First-principles data

HSE06 predicts that N on Si's site with added H near the interface of pseudomorphic Si0.75Ge0.25 on Si(001) (7.9 Å from interface 1 on the Si<sub>0.75</sub>Ge<sub>0.25</sub> side) (remark: one site in one model) has a net spin moment (charge state -1) of 1 μB and a largest Hirshfeld spin of one atom, on Ge (charge state -1) of 0.32 μB. HSE06 predicts that an O vacancy with 2 La in place of 2 Hf beside it near the interface of orthorhombic HfO2(100) on amorphous SiO2 (0.3 Å beyond interface 1, inside orthorhombic HfO<sub>2</sub>) (remark: one site in one model) has a net spin moment (charge state -2) of 0.00 μB. HSE06 gives interstitial oxygen close to the interface of SiO<sub>2</sub> with the (11-20) face of 4H-SiC (distance to interface 1 = 0.6 Å, in a-SiO<sub>2</sub>, CN(Si) = 2 at q = +2, CN(Si) = 2 at q = -2) (remark: one site in one model; the defect moves or rebonds away from this site) a net spin moment (charge state +1) of 1 μB, a length of the O atom's shortest bond, to Si (charge state +1) of 1.619 Å, an intrinsic atomic orbital (IAO) charge of the O atom (charge state +1) of -0.88 e and a largest Hirshfeld spin of one atom, on C (charge state +1) of 0.53 μB. HSE06 gives the H-decorated V_P near the In-terminated interface of Al<sub>2</sub>O<sub>3</sub> on InP(001) (2.0 Å into InP from interface 1 (cation-terminated top (001) face of InP, in contact with Al<sub>2</sub>O<sub>3</sub>)) (remark: one site in one model) a net spin moment (charge state +1) of 1 μB, a length of the H atom's shortest bond, to In (charge state +1) of 1.862 Å, an intrinsic atomic orbital (IAO) charge of the H atom (charge state +1) of -0.14 e and a largest Hirshfeld spin of one atom, on In (charge state +1) of 0.33 μB. HSE06 predicts that H-decorated As_Si near the interface of a HfO<sub>2</sub>/SiO<sub>2</sub> stack on Si<sub>0.75</sub>Ge<sub>0.25</sub>(001) strained to the Si lattice (3.1 Å beneath interface 1 in Si<sub>0.75</sub>Ge<sub>0.25</sub>, upper (001) Si<sub>0.75</sub>Ge<sub>0.25</sub>–SiO<sub>2</sub> interface) (remark: one site in one model; the passivant doesn't stay bonded at the defect) has a net spin moment (charge state 0) of 0.00 μB. HSE06 gives interstitial O near the interface of amorphous SiO2 on amorphous InGaZnO4 (3.7 Å into the amorphous InGaZnO4 from interface 1, bonded to 1 O at charge +2, bonded to 2 Ga + 1 In at charge -2) (remark: one site in one model; its depth differs with its charge) a net spin moment (charge state +1) of 1 μB, a length of the O atom's shortest bond, to O (charge state +1) of 1.306 Å, an intrinsic atomic orbital (IAO) charge of the O atom (charge state +1) of -0.22 e and a largest Hirshfeld spin of one atom, on O (charge state +1) of 0.59 μB. HSE06 gives a Si vacancy with added H near the interface of HfSiO<sub>4</sub> on Si(001) (3.1 Å into the silicon from its upper (001) interface with HfSiO<sub>4</sub> (interface 1)) (remark: one site in one model; its depth differs with its charge) a net spin moment (charge state +1) of 0.00 μB, a length of the H atom's shortest bond, to Si (charge state +1) of 1.490 Å and an intrinsic atomic orbital (IAO) charge of the H atom (charge state +1) of -0.04 e. HSE06 predicts that a Ge dangling bond (Ge_3≡Ge•) with added Cl near the GeO<sub>2</sub>/Ge(001) interface (Ge side of interface 2, d = 1.5 Å) (remark: one site in one model) has a net spin moment (charge state 0) of 0.00 μB, a length of the Cl atom's shortest bond, to Ge (charge state 0) of 2.203 Å and an intrinsic atomic orbital (IAO) charge of the Cl atom (charge state 0) of -0.26 e. HSE06 gives interstitial O near the interface of amorphous HfO2 on amorphous InGaZn4O7 (1.0 Å into the amorphous InGaZn4O7 from interface 2, bonded to 2 O at charge +2, bonded to 2 Hf + 1 Zn at charge -2) (remark: one site in one model) a net spin moment (charge state +1) of 1 μB, a length of the O atom's shortest bond, to O (charge state +1) of 1.307 Å, an intrinsic atomic orbital (IAO) charge of the O atom (charge state +1) of -0.29 e and a largest Hirshfeld spin of one atom, on O (charge state +1) of 0.57 μB. HSE06 predicts that a V_As–F complex near the Al<sub>2</sub>O<sub>3</sub>/cation-terminated In<sub>0.5</sub>Ga<sub>0.5</sub>As(001) interface (7.9 Å into In<sub>0.5</sub>Ga<sub>0.5</sub>As from interface 1 (cation-terminated top (001) face of In<sub>0.5</sub>Ga<sub>0.5</sub>As, in contact with Al<sub>2</sub>O<sub>3</sub>)) (remark: one site in one model) has a net spin moment (charge state +2) of 0.00 μB, a length of the F atom's shortest bond, to In (charge state +2) of 2.206 Å and an intrinsic atomic orbital (IAO) charge of the F atom (charge state +2) of -0.55 e. HSE06 gives Zn on Hf's site near the interface of amorphous HfO2 on amorphous InGaZnO4 (2.6 Å into the amorphous HfO2 from interface 2, at a site bonded to 6 O) (remark: one site in one model) a net spin moment (charge state +1) of 1 μB, a length of the Zn atom's shortest bond, to O (charge state +1) of 1.880 Å, an intrinsic atomic orbital (IAO) charge of the Zn atom (charge state +1) of 1.52 e and a largest Hirshfeld spin of one atom, on O (charge state +1) of 0.48 μB. HSE06 predicts that interstitial O near the interface of SiO2 on the polar faces of Al0.25Ga0.75N (0.5 Å into the amorphous SiO2 from interface 2, the N face, (000-1), of Al0.25Ga0.75N against SiO2, bonded to 1 Ga + 1 Si at charge +2, bonded to 1 Ga + 1 Si at charge -2) (remark: one site in one model; the defect moves or rebonds away from this site) has a net spin moment (charge state +2) of 2 μB, a length of the O atom's shortest bond, to Si (charge state +2) of 1.586 Å, an intrinsic atomic orbital (IAO) charge of the O atom (charge state +2) of -0.85 e and a largest Hirshfeld spin of one atom, on O (charge state +2) of 0.91 μB. HSE06 predicts that arsenic on the gallium site near the HfO<sub>2</sub>/GaAs(110) interface (interface 2, lower (110) surface of GaAs adjoining HfO<sub>2</sub>: site 1.1 Å within GaAs, bonded to 3 As + 1 O) (remark: one site in one model) has a net spin moment (charge state +1) of 1 μB, a length of the As atom's shortest bond, to As (charge state +1) of 2.428 Å, an intrinsic atomic orbital (IAO) charge of the As atom (charge state +1) of 0.34 e and a largest Hirshfeld spin of one atom, on As (charge state +1) of 0.38 μB. HSE06 predicts that the nitrogen vacancy with added fluorine near the interface between Si<sub>3</sub>N<sub>4</sub> and (001) silicon (3.7 Å into the a-Si<sub>3</sub>N<sub>4</sub> from interface 1) (remark: one site in one model) has a net spin moment (charge state +2) of 0.00 μB, a length of the F atom's shortest bond, to Si (charge state +2) of 1.772 Å and an intrinsic atomic orbital (IAO) charge of the F atom (charge state +2) of -0.45 e. HSE06 gives H_i near the SiO<sub>2</sub>/Si-strained Si<sub>0.75</sub>Ge<sub>0.25</sub>(110) interface (distance to interface 1 = 0.4 Å, in a-SiO<sub>2</sub>, CN(Si) = 1 at q = +1, CN(Si) = 1 at q = -1) (remark: one site in one model) a net spin moment (charge state 0) of 1 μB, a length of the H atom's shortest bond, to Si (charge state 0) of 1.515 Å, an intrinsic atomic orbital (IAO) charge of the H atom (charge state 0) of -0.09 e and a largest Hirshfeld spin of one atom, on Si (charge state 0) of 0.33 μB. HSE06 gives an O vacancy near the interface of Hf0.5Zr0.5O2/SiO2 on Si(001) (1.6 Å into the amorphous SiO2 from interface 2, the first interface of SiO2 with Hf0.5Zr0.5O2, at a site bonded to 2 Si) (remark: one site in one model) a net spin moment (charge state 0) of 0.00 μB and a shortest distance across the vacancy, Si-Si (charge state 0) of 2.38 Å. HSE06+D3(BJ) gives an S vacancy with added F near the interface of amorphous HfO2 on monolayer MoS2 (1.5 Å into the monolayer MoS2 from interface 1) (remark: one site in one model) a net spin moment (charge state -1) of 0.00 μB, a length of the F atom's shortest bond, to Mo (charge state -1) of 2.115 Å and an intrinsic atomic orbital (IAO) charge of the F atom (charge state -1) of -0.52 e. HSE06 gives oxygen interstitial near the heterointerface of an amorphous Al<sub>2</sub>O<sub>3</sub> film on amorphous SiO<sub>2</sub> (at a depth of 2.6 Å in amorphous Al<sub>2</sub>O<sub>3</sub> from interface 1, first shell of 1 Al + 1 Si for defect charge +1 and 1 Al + 1 Si for -2) (remark: one site in one model; the defect moves or rebonds away from this site; its depth differs with its charge) a net spin moment (charge state -1) of 1 μB, a length of the O atom's shortest bond, to Si (charge state -1) of 1.585 Å, an intrinsic atomic orbital (IAO) charge of the O atom (charge state -1) of -0.90 e and a largest Hirshfeld spin of one atom, on O (charge state -1) of 0.61 μB. HSE06 gives V_O + S near the interface of a-HfO<sub>2</sub> on a-InGa<sub>3</sub>Zn<sub>2</sub>O<sub>8</sub> (0.2 Å into the a-HfO<sub>2</sub> from interface 1) (remark: one site in one model; the passivant doesn't stay bonded at the defect) a net spin moment (charge state +5) of 1 μB, a length of the S atom's shortest bond, to O (charge state +5) of 1.510 Å, an intrinsic atomic orbital (IAO) charge of the S atom (charge state +5) of 1.20 e and a largest Hirshfeld spin of one atom, on S (charge state +5) of 0.53 μB. HSE06 gives an O vacancy near the interface of amorphous HfO2 on amorphous In2O3 (5.0 Å into the amorphous In2O3 from interface 1, at a site bonded to 4 In) (remark: one site in one model; the defect moves or rebonds away from this site) a net spin moment (charge state +2) of 0.00 μB and a shortest distance across the vacancy, In-In (charge state +2) of 3.22 Å. HSE06+D3(BJ) gives an O vacancy near the interface of amorphous SiO2 on monolayer MoS2 (4.0 Å into the amorphous SiO2 from interface 2, at a site bonded to 2 Si) (remark: one site in one model) a net spin moment (charge state +2) of 0.00 μB and a shortest distance across the vacancy, Si-Si (charge state +2) of 4.74 Å. HSE06 gives N on O's site with added F near the interface of amorphous Al2O3 on amorphous InGaZnO4 (2.5 Å into the amorphous InGaZnO4 from interface 1) (remark: one site in one model) a net spin moment (charge state +2) of 0.00 μB. HSE06+D3(BJ) predicts that an O vacancy near the interface of an amorphous Al<sub>2</sub>O<sub>3</sub> layer on a MoS<sub>2</sub> monolayer (layer: amorphous Al<sub>2</sub>O<sub>3</sub>, distance from interface 1: 3.7 Å, bonded atoms: 3 Al) (remark: one site in one model; the defect moves or rebonds away from this site) has a net spin moment (charge state +2) of 0.00 μB and a shortest distance across the vacancy, Al-Al (charge state +2) of 3.30 Å. rev-vdW-DF2 on r2SCAN+rVV10 geometries predicts that one F atom on free-standing graphene with a four-atom hole (one C and its three neighbours) whose 6 rim atoms each carry one H (at the transition state for passing through) has a net spin moment of 1 μB.